DFT results

compound, symmetry, case, method, remark, DOS within ~0.4 eV of EF [states/eV per atom]
WGeSi, I4mm, -, RPBE, -, 0.188
trigonal WTaS4, "P-3m1, no. 164", -, r2SCAN, -, 0.307
NbRu3, P4/mmm, under -1.6% of biaxial strain in the (001) plane, PBEsol, -, 1.065
orthorhombic MoReS2Te2, "Imm2, no. 44", "substitutional N impurity at the S site (next to 1 Mo and 2 Re), 25% N", PBE, "doubtful: the average over energy may be far from the value at the Fermi level itself, and can even change the other way", 0.484